Simulation summary

A nearest-neighbor Y_La–Zr_La pair in hexagonal La2O3 (charge 0, spin 1/2, about Cs symmetry, nucleus: La with 7 O at 2.38 to 2.68 Å, 4.0 Å from the atom with the most spin, mean of 2 alike) was studied in DD-PBE0 on HSE06 geometries (remark: this charge is never the stable one; the isotropic part lacks core polarization), where its isotropic part of the ¹³⁹La hyperfine tensor equals 16.6 MHz and its lanthanum-139 axial hyperfine parameter b (with A∥ = a + 2b) equals 0.44 MHz.